GGA-PBEsol predicts that a neutral Cu interstitial (Cu(i)) in LuNiP [No. 216] (calculated in a cell of 24 atoms) has a largest atomic shift in the host crystal of 0.106 Å.
r²SCAN gives the neutral N self-interstitial (N(i)) in InAl4N5 [No. 166] (calculated in a cell of 40 atoms) a largest atomic shift in the host crystal of 0.724 Å.
PBE+D3(BJ) predicts that a neutral F interstitial in 2H-WSe2 [P63/mmc] (24-atom cell) has a largest atomic shift in the host crystal of 0.977 Å.
GGA-PBE predicts that a neutral H interstitial in NbC [P63/mmc] (36-atom cell) has a largest atomic shift in the host crystal of 0.085 Å.
PBE+D3(BJ) predicts that a neutral Li interstitial (Li(i)) in NbWS2Se2 [No. 187] (calculated in a cell of 24 atoms) has a largest atomic shift in the host crystal of 0.988 Å.
GGA-PBEsol gives the neutral N self-interstitial (N(i)) in willemite-II silicon nitride (calculated in a cell of 28 atoms) a largest atomic shift in the host crystal of 0.915 Å.
r²SCAN predicts that the neutral Li self-interstitial (Li(i)) in LiC [No. 71] (calculated in a cell of 32 atoms) has a largest atomic shift in the host crystal of 0.183 Å.
r²SCAN gives a neutral O interstitial (O(i)) in CuGaS2 (copper gallium sulfide) [No. 166] (calculated in a cell of 28 atoms) a largest atomic shift in the host crystal of 0.776 Å.
r²SCAN predicts that a neutral Cu interstitial (Cu(i)) in CaCN2 (calcium cyanamide) [No. 166] (calculated in a cell of 52 atoms) has a largest atomic shift in the host crystal of 0.200 Å.
r²SCAN gives a neutral Li interstitial in zinc-blende AlAs [F-43m] (54-atom cell) a largest atomic shift in the host crystal of 0.060 Å.
GGA-PBE predicts that neutral antisite Pb on the Ti sublattice (Pb(Ti)) (site 1 of 2) in Pb3ZrTi2O9 [No. 99] (calculated in a cell of 30 atoms) has a largest atomic shift in the host crystal of 0.412 Å.
r²SCAN predicts that the neutral Os self-interstitial (Os(i)) in CsOs2O6 [No. 141] (calculated in a cell of 36 atoms) has a largest atomic shift in the host crystal of 0.755 Å.